{"formula": "ordered Cd0.125Mg0.875S0.75Se0.25", "sg": "No. 156", "case": "+2% biaxial strain in the (0001) plane", "xc": "HSEsol", "calculated E_gap [eV]": 3.26}
{"formula": "dirubidium manganese tetrachloride", "sg": "No. 139", "measured": "ordered moment 4.4 μB (tetragonal, for Mn, 4.2 K)", "xc": "HSE06 hybrid DFT", "maximum atom-resolved spin moment [μB]": 4.570}
{"formula": "Al4NP2As", "sg": "Pmm2", "xc": "DFT (PBEsol)", "V/N [Å^3/atom]": 17.9}
{"formula": "In2GaSe2S", "sg": "P3m1", "xc": "rev-vdW-DF2", "V/N [Å^3/atom]": 27.0}
{"formula": "YCuF6", "sg": "R-3", "xc": "HLE17", "maximum atom-resolved spin moment [μB]": 1.032}
{"formula": "PbH3Br", "sg": "Cmc21", "case": "at 7.5 GPa", "xc": "HSE06+D3", "calculated E_gap [eV]": 3.74}
{"formula": "Cu5Zn4Al", "sg": "No. 123", "xc": "PET-OMAD-S (machine-learned potential)", "C11 [GPa]": 123.8, "C12 [GPa]": 124.1, "C13 [GPa]": 116.6, "C33 [GPa]": 134.6, "C44 [GPa]": 89.63}
{"formula": "CdHfN2", "sg": "P3m1", "xc": "r²SCAN+D3(BJ)-ATM", "CBM effective mass [m0]": 0.23}
{"formula": "C4HN5", "sg": "P21/c", "case": "+1% uniaxial strain along [100]", "xc": "evGW0@r²SCAN", "calculated E_g (direct) [eV]": 7.231}
{"formula": "ordered Mg0.25Zn0.75S0.75Te0.25", "sg": "No. 156", "xc": "SCAN", "remark": "doubtful: it includes the strain energy of another functional's geometry", "formation energy from the elements [eV atom⁻¹]": -0.95}
{"formula": "TaMo3", "sg": "No. 225", "xc": "LDA (VWN)+SOC", "calculated E_gap [eV]": 0.00}
{"formula": "Na2LiCoH6", "sg": "P-3m1", "xc": "r²SCANh", "calculated E_g (direct) [eV]": 3.593}